Calculated properties

We ran DFT-HSE06 on an As vacancy near the interface of HfO2 on GaAs(110) (0.9 Å into the GaAs from interface 1, the upper (110) face of GaAs against HfO2, at a site bonded to 3 Ga + 1 Hf) (remark: one site in one model; includes a wider rearrangement of the stack; not converged with the cell's size; this method missed its lab check) and found that its +1/-1 CTL relative to the GaAs VBM is 0.67 eV, its (+1/-1) charge transition level below the CBM of GaAs is 0.58 eV, its thermodynamic charge-state transition energy (+1/-1) measured from the valence band top of amorphous HfO<sub>2</sub> is 4.15 eV and its conduction band minimum of amorphous HfO<sub>2</sub> minus the (+1/-1) charge transition level is 1.40 eV. We ran r²SCAN+rVV10 on an N atom (bonded to 2 N, and to Ta of the surface) of intact adsorbed benzotriazole on clean (100) facet of the cubic polymorph of TaN (distorted structure) (at a coverage of 0.65/nm²) (remark: the thin slab distorts; the surface is metastable, as it has a lower form) and found that its shortest N-N bond distance is 1.44 Å, its N-N bond length (max) is 1.51 Å, its N–Ta bond length to the surface is 2.11 Å and its height above the topmost non-hydrogen atom of the adsorbate-free surface is 1.3 Å.